Calculated properties

gas-phase formation of SnClI and SiH2ClI from SnCl2 and SiH2I2 via ligand exchange
functional: ωB97M-V//ωB97X-D3(BJ)
remark: not checked against measurements
enthalpy of reaction at 298 K: -25.7 kJ mol⁻¹
reaction free energy ΔG at 100 °C and 1 bar: -29.9 kJ mol⁻¹
reaction free energy ΔG at 200 °C and 1 bar: -31.0 kJ mol⁻¹
reaction free energy ΔG at 300 °C and 1 bar: -32.2 kJ mol⁻¹
reaction free energy ΔG at 400 °C and 1 bar: -33.3 kJ mol⁻¹

gas-phase reaction MoH2Cp2 + Si(OH)3(Si(OH)3) → MoH(Si(OH)3)Cp2 + SiH(OH)3, second reactant: a molecular model of an oxygen vacancy, which is an Si-Si bond; surface modeled: silica
functional: ωB97M-V//ωB97X-D3(BJ)
remark: not checked against measurements
enthalpy of reaction at 298 K: -62.8 kJ mol⁻¹
reaction free energy ΔG at 100 °C and 1 bar: -64.1 kJ mol⁻¹
reaction free energy ΔG at 200 °C and 1 bar: -64.6 kJ mol⁻¹
reaction free energy ΔG at 300 °C and 1 bar: -65.1 kJ mol⁻¹
reaction free energy ΔG at 400 °C and 1 bar: -65.5 kJ mol⁻¹

TaBr5 + GeH2 → Ta(GeH2Br)Br4 (insertion, gas phase)
functional: r2SCAN-D4//ωB97X-D3(BJ)
remark: the same calculation in ωB97M-V missed its lab check on transition metals' reaction enthalpies; the bond is only partly broken in the product
enthalpy of reaction at 298 K: -166.9 kJ mol⁻¹

homogeneous gas-phase protolytic reaction between GeCl4 and CH3CH(CH3)OH producing GeCl3OCH(CH3)2 and HCl
functional: CCSD(T)//ωB97X-D3(BJ)
enthalpy of reaction at 298 K: 6.3 kJ mol⁻¹